Calculated properties

Calculations on Al3PAs2 [P3m1] with DFT (PBEsol) yield a transverse speed of sound in a polycrystal of 3.584 km/s and an elastic Debye temperature of 421.7 K. Calculations on In3ScO6 [R-3] (R-3 order with 50% unlike pairs) with MACE-MPA-0 (machine-learned potential) yield a transverse speed of sound in a polycrystal of 3.230 km/s and an elastic Debye temperature of 458.5 K. Calculations on Al2PAs [R3m] with DFT (PBEsol) yield a transverse speed of sound in a polycrystal of 3.725 km/s and an elastic Debye temperature of 442.9 K. With DFT (PBE), we obtain for ZrMo₂Cr [P2/m] a transverse speed of sound in a polycrystal of 2.693 km/s and an elastic Debye temperature of 356.7 K. Calculations on HfTi₂N₃ [P2₁/m] with SevenNet-l3i5 (machine-learned potential) yield a transverse speed of sound in a polycrystal of 3.935 km/s and an elastic Debye temperature of 599.6 K. With DFT (PBE), we obtain for MgGeAs₂ (magnesium germanium diarsenide) [Pna2₁] a transverse speed of sound in a polycrystal of 2.489 km/s and an elastic Debye temperature of 280.7 K. Calculations on AgAuS [Cmcm] with PBE+D3(BJ) yield a transverse speed of sound in a polycrystal of 1.198 km/s and an elastic Debye temperature of 148.8 K. Calculations on Ga₃PAs₂ [Imm2] with r²SCAN+D3(BJ) yield a transverse speed of sound in a polycrystal of 3.224 km/s and an elastic Debye temperature of 382.2 K. With rigid-ion Morse (force field), we obtain for BaSrZrTiO₆ [P4/n] (remark: doubtful) a transverse speed of sound in a polycrystal of 3.966 km/s and an elastic Debye temperature of 553.3 K. Calculations on InGa2Al3P6 [P31m] with r2SCAN meta-GGA yield a transverse speed of sound in a polycrystal of 3.795 km/s and an elastic Debye temperature of 453.6 K. Experiment gives SiC (F-43m) a Debye temperature of 1200 K (3C, 300 K). Experiment gives SiC (phase not stated) a transverse speed of sound of 7.6 km/s (macroscopically isotropic). Calculations on 3C-carborundum [F4̄3m] with Tersoff (force field) yield a transverse speed of sound in a polycrystal of 7.511 km/s and an elastic Debye temperature of 1130 K. In experiments on Ge (Fd-3m), the transverse speed of sound is 3.1 km/s (293 K) and the Debye temperature is 362 K (below 4 K). With DFT (PBE), we obtain for α-germanium a transverse speed of sound in a polycrystal of 2.962 km/s and an elastic Debye temperature of 333.9 K.